First-principles data

## InGaZnO4 quenched into the amorphous state at 270 K ps⁻¹, In atom (with a share of the trapped electrons; neighbours O at 2.10, 2.16 and 2.25 Å; nearest metal In at 2.81 Å; 2.71 Å from the defect) at interstitial H (charge -1; as a hydroxyl; nearest metals Zn at 2.4 Å, Zn at 2.5 Å, In at 2.7 Å, In at 2.8 Å and Ga at 3.2 Å)
r2SCAN ΔSCF results
remark: not checked against measurements; a learned potential made the glass; metals trap two of the electrons, and in HSE06 such forms are almost never as stable as charge +1; without the cell's charged background, about 0.2 eV higher per unit of positive charge
In 3d XPS binding energy shift vs. the mean over In atoms in the defect-free film: -0.55 eV